{"compound": "YNiIn", "space_group": "P-62m", "method": "r2SCAN+rVV10", "bulk modulus B [GPa]": 96}
{"compound": "Th5Ge4Te", "space_group": "Immm", "method": "r2SCAN+rVV10", "bulk modulus B [GPa]": 92}
{"compound": "CdInAsS", "space_group": "No. 160", "method": "DFT-r2SCAN", "bulk modulus B [GPa]": 58}
{"compound": "Pr2RuIrSi2", "space_group": "P-4m2", "method": "DFT-r2SCAN", "bulk modulus B [GPa]": 85}
{"compound": "BaPb(BO3)2", "space_group": "No. 148", "method": "DFT-r2SCAN", "bulk modulus B [GPa]": 96}
{"compound": "Pt2SeS", "space_group": "No. 115", "method": "DFT-r2SCAN", "bulk modulus B [GPa]": 130}
{"compound": "Hf5Sn3", "space_group": "P63/mcm", "method": "DFT-r2SCAN", "bulk modulus B [GPa]": 121}
{"compound": "SrNiF4", "space_group": "No. 36", "method": "r2SCAN+U", "bulk modulus B [GPa]": 77}
{"compound": "Sr4GeI4", "space_group": "No. 12", "method": "r2SCAN+rVV10", "bulk modulus B [GPa]": 18}
{"compound": "Li2SrAg2", "space_group": "No. 139", "method": "DFT-r2SCAN", "bulk modulus B [GPa]": 29}
{"compound": "ScPd2In4", "space_group": "No. 123", "method": "DFT-r2SCAN", "bulk modulus B [GPa]": 94}
{"compound": "Na3Cu2FeO6", "space_group": "No. 12", "method": "r2SCAN+U", "bulk modulus B [GPa]": 97}
{"compound": "Ca3Ni8Pt", "space_group": "No. 166", "method": "DFT-PBEsol", "bulk modulus B [GPa]": 127}
{"compound": "NbVCr", "space_group": "No. 74", "method": "DFT-r2SCAN", "bulk modulus B [GPa]": 200}
{"compound": "Ra3Lu4O9", "space_group": "No. 148", "method": "DFT-r2SCAN", "bulk modulus B [GPa]": 118}
{"compound": "Ca2ZrO4", "space_group": "Pbam", "method": "DFT-r2SCAN", "bulk modulus B [GPa]": 134}
{"compound": "TbCuAl", "space_group": "No. 189", "method": "DFT-r2SCAN", "bulk modulus B [GPa]": 88}
{"compound": "Hg2BeTe3", "space_group": "No. 36", "method": "r2SCAN+rVV10", "bulk modulus B [GPa]": 48}
{"compound": "YPt2Au3", "space_group": "No. 191", "method": "DFT-r2SCAN", "bulk modulus B [GPa]": 158}
{"compound": "ZnBeGe2N4", "space_group": "No. 7", "method": "DFT-r2SCAN", "bulk modulus B [GPa]": 195}
{"compound": "CuZn2AlSe4", "space_group": "No. 121", "method": "DFT-r2SCAN", "bulk modulus B [GPa]": 68}
{"compound": "Sr5Nb4O15", "space_group": "No. 165", "method": "r2SCAN+rVV10", "bulk modulus B [GPa]": 136}
{"compound": "ScCu2Al", "space_group": "Fm-3m", "method": "DFT-r2SCAN", "bulk modulus B [GPa]": 119}
{"compound": "Ca2Bi", "space_group": "No. 139", "method": "r2SCAN+rVV10", "bulk modulus B [GPa]": 36}
{"compound": "elpasolite K2NaCrF6", "method": "r2SCAN+U", "bulk modulus B [GPa]": 52}
{"compound": "Li2YSi2", "space_group": "I4/mmm", "method": "r2SCAN+rVV10", "bulk modulus B [GPa]": 59}
{"compound": "Ca2Ni3Si5", "space_group": "Ibam", "method": "DFT-r2SCAN", "bulk modulus B [GPa]": 117}
{"compound": "LuHgIn", "space_group": "No. 186", "method": "DFT-PBEsol", "bulk modulus B [GPa]": 75}
{"compound": "Y4SeS5", "space_group": "No. 12", "method": "DFT-r2SCAN", "bulk modulus B [GPa]": 43}
{"compound": "CdZn2Te3", "space_group": "Cc", "method": "r2SCAN+rVV10", "bulk modulus B [GPa]": 49}
{"compound": "Li8TiO6", "space_group": "No. 185", "method": "DFT-r2SCAN", "bulk modulus B [GPa]": 79}
{"compound": "SbTe2Se6", "space_group": "No. 12", "method": "r2SCAN+rVV10", "bulk modulus B [GPa]": 31}